DFT results

Ta-Nb-W-Ru compound Ta$_{5}$NbW$_{3}$Ru$_{3}$ (Pm) | DFT-PBEsol (remark: doubtful: the average over energy may be far from the value at the Fermi level itself, and can even change the other way) | electronic density of states near the Fermi level (within about 0.4 eV) 0.485 states/eV per atom
WIr (P4/mmm), (110) surface, 7.8 Å film | r²SCAN+SOC | electronic density of states near the Fermi level (within about 0.2 eV) 0.890 states/eV per atom
zinc-blende BePo (F-43m) | hybrid DFT (HSE06) | calculated electronic band gap 2.19 eV
NbNiSi (Pnma) | HISS | electronic density of states near the Fermi level (within about 0.4 eV) 0.376 states/eV per atom